{"compound": "PrPd2Si2", "space_group": "I4/mmm", "method": "GAM", "remark": "not the ground state", "density of states within about 0.2 eV of the Fermi level [states/eV per atom]": 2.389, "spin polarisation near the Fermi level [%]": 71.73, "largest spin moment on one atom [μB]": 2.171}